Calculated properties

crystal	symmetry	case	theory	remark	highest optical phonon frequency at Γ [cm⁻¹]
FeSi2	Fm-3m	+1.2% biaxial strain in the (001) plane	hybrid DFT (HSE06)	without LO-TO splitting	327
FePtRhGe	F-43m	-	DFT (PBEsol)	without LO-TO splitting	197
β-TiCu3	-	-3% uniaxial deformation along [010]	hybrid DFT (HSE06)	without LO-TO splitting	267
InGaS3	Cmc21, No. 36	-1% uniaxial deformation along [100]	HSE06+D3(BJ)	without LO-TO splitting	407
ScSbCo2O6	R3, No. 146	-	DFT (r2SCAN)	not the ground state; without LO-TO splitting	704
Ba2GaNbO6	I4/mmm, No. 139	constrained to the Sr2GaNbO6 lattice	MACE-MPA-0+D3(BJ) (machine-learned potential)	without LO-TO splitting	834
ordered Hg0.375Zn0.625S	P3m1, No. 156	-	DFT (r2SCAN)	without LO-TO splitting	339
MnCuGa	P63/mmc, No. 194	+2.4% biaxial strain parallel to (11-20)	SevenNet-l3i5 (machine-learned potential)	without LO-TO splitting	228